DFT results

cooperite (PtS) | HSE | computed bandgap 1.6 eV [measured: optical gap = 0.8 eV (300 K, direct)]
ordered Sr₀.₇₅Ba₀.₂₅S (P4/mmm) | MVS | hole conductivity effective mass (directional harmonic mean) 0.607 m_e
ordered Mg₀.₂Cd₀.₄Zn₀.₄O (R3m), (101̄0) in-plane biaxial strain of +1% | HSE | computed bandgap 1.7 eV
Ta₂AlW₆Ti₃ (Imm2) | HSEsol | density of states within about 0.4 eV of the Fermi energy 0.684 states/eV per atom | energy relative to the composition-weighted average of TaW₂Ti and AlW₂Ti in their Imm2 forms 30.64 meV/atom
AlTlSb₂ (I4̄2d), lattice parameters set to AlTlBi₂ values | HSE03 | computed bandgap 0.0 eV
WNbSi₄ (P4/nmm) | r2SCAN+SOC | density of states within about 0.4 eV of the Fermi energy 0.217 states/eV per atom
Be2ZnCdS4 (Pm) | LDA | computed lowest direct band-gap energy E_dir 2.270 eV
GeH₃Cl (Cmc2₁), at a pressure of 6 GPa | PET-OMat-S+D3(BJ) (machine-learned potential) | volume 12 Å3/atom
YAl₂CNO (R3̄m), lattice parameters set to ScAl₂CNO values | evGW@r2SCAN | computed lowest direct band-gap energy E_dir 1.895 eV
coloradoite (HgTe), (001) in-plane biaxial strain of -3% | BEEF-vdW | softest optical mode frequency at q = 0 (negative if unstable) 93.24 cm⁻¹
Si₃Se₄ (C2/m) | GGA-PBEsol | density of states within about 0.2 eV of the Fermi energy 0.280 states/eV per atom
LiMgPtAs (F4̄3m) | PET-MAD-S 1.6 (machine-learned potential) | bulk modulus B 82 GPa